Simulation summary

Calculations on CsLa2CuSe4 (No. 63) with r2SCAN+rVV10 yield a theoretical bandgap of 1.18 eV.

Calculations on Ti2CuHg(001) surface (No. 129) with RPBE (remark: on (001), nearest to Hg) yield an activation barrier Ea for dissociating gaseous H2O on the surface, calculated with the RPBE functional of 1.86 eV and an ETS for H2O dissociation in RPBE of 1.86 eV.

With DFT-HSE06, we obtain for Ti3WP2O12 (No. 167) a net spin moment of 0.00 μB/atom.

Calculations on Tl(IO3)(SeO4) (No. 2) with the RPA on formation and cohesion (on r2SCAN's orbitals) yield a RPA atomization energy per atom of 2.85 eV/atom.